Calculated properties

CdGaSbTe in R3m, rhombohedral by r2SCAN+rVV10 => occupied Te 5p band centre relative to the VBM -2.54 eV
FeInGaF$_6$ in C2, monoclinic by r2SCAN+U => magnetization 0.32 T
Rb$_2$PbNiBr$_6$ in Fm$\bar{3}$m, cubic by r2SCAN+U+rVV10 shifted to the HSE06 gap => refractive index in the long-wavelength limit 2.03, optical permittivity ε$_{opt}$ 4.14, 589 nm refractive index 2.18, Abbe no. 6.4, E$_{onset}$ (direct absorption, α = 1/μm) 2.81 eV, calculated absorption onset energy minus bandgap 0.13 eV
BaCaAu$_3$ in Cmcm, orthorhombic by r2SCAN => incompressibility 52 GPa